Simulation summary

tetragonal ordered Sn0.8Ge0.1Si0.1 (I-4, #82) by WC (remark: doubtful: it includes the strain energy of another functional's geometry) -> formation energy from the elements 0.04 eV/atom
HfVB4 (Pmmm), 1 + 1 superlattice by DFT-LDA -> formation energy from the elements -0.87 eV/atom
rhombohedral CsNaLiAs (R3m, #160) by PET-OMAD-S+D3(BJ) (machine-learned potential) -> formation energy from the elements -0.46 eV/atom
hexagonal Ti6AlSb2 (P-62m, #189) by BLYP (remark: doubtful: it includes the strain energy of another functional's geometry) -> formation energy from the elements -0.32 eV/atom
monoclinic ordered Cd0.25Hg0.25Zn0.5Te (Cm, #8) by hybrid DFT (HSE06) -> formation energy from the elements -0.51 eV/atom
tetragonal W3As4 (I4/mmm, #139) by DFT (r2SCAN) -> formation energy from the elements 0.22 eV/atom
monoclinic ScSbSe3 (P21/m, #11) by DFT-LDA -> formation energy from the elements -0.98 eV/atom
Ti2Os (P-3m1) by SCAN (remark: doubtful: it includes the strain energy of another functional's geometry) -> formation energy from the elements -0.66 eV/atom
niobium gallium carbide MAX phase by WC (remark: doubtful: it includes the strain energy of another functional's geometry) -> formation energy from the elements -0.61 eV/atom
hexagonal PbHOBr (P63mc, #186) by DFT-LDA -> formation energy from the elements -1.27 eV/atom
cubic V6RhPd (Pm-3, #200) by DFT (PBEsol) -> formation energy from the elements -0.25 eV/atom
tetragonal Hf3TiCN3 (P4/mmm, #123) by DFT (r2SCAN) -> formation energy from the elements -1.72 eV/atom